DFT results

Within r²SCAN+rVV10, Mg2GaSn (Amm2, #38) is found to have a density of 4.39 g/cm³, an energy above competing phases of 77 meV/atom, a cohesive energy of 2.66 eV/atom and a states at Fermi level of 0.17 per eV per atom. Within r²SCAN+rVV10, CdMn2Cl6 (P-31m, #162) is found to have a density of 3.45 g/cm³, an energy above competing phases of 5 meV/atom and a cohesive energy of 3.36 eV/atom.